V_O–2H complex in low-density a-InGaZnO<sub>4</sub> (5.53 g/cm³) | HSE06 (relaxed in HSE06) (remark: a learned potential made the glass; not checked against measurements; the RPA puts such levels lower in energy) | σ of ε(+2/0) over sites: 0.17 eV | site-to-site variation (standard deviation) of the +2/0 level, after any energetically favorable hop at each charge: 0.18 eV